Sc₃Cu (Pm-3m) / LAK (remark: doubtful: it includes the strain energy of another functional's geometry) / enthalpy of formation 0.1 eV/atom
CuZnHgBSe₄ (I-4), -0.5% uniaxial strain along [100] / HSE06 / effective mass of electrons 0.13 m0
LiYbAg₂Sb₂ (P-3m1), -1.5% biaxial strain in the (0001) plane / r²SCAN (remark: doubtful: the average over energy may be far from the value at the Fermi level itself, and can even change the other way) / N(E) within ~0.2 eV of EF 1.141 states/eV per atom
PdAgZnGa (F-43m) / r²SCAN+SOC / N(E) within ~0.2 eV of EF 0.275 states/eV per atom / average Fermi velocity 12.10 10⁵ m/s
BeMg₂Te₃ (Cmc2₁) / PBEsol (remark: without LO-TO splitting) / maximum zone-center phonon frequency (no LO-TO splitting) 450 cm⁻¹
copper metasilicate (CuSiO₃) (Pmma), -0.8% biaxial strain in the (001) plane / rev-vdW-DF2 (remark: not the ground state) / net spin moment 0.2 μ_B/atom
RbYbSe₂ (P6₃/mmc) / PET-OMat-S (machine-learned potential) / minimum optical phonon frequency ω_min at the Γ point (imaginary modes negative) 28.44 cm⁻¹
MgHg3S4 (R3m), +4.5% biaxial strain in the (11-20) plane / PBE0-1/3 / calculated band-gap energy 1.8 eV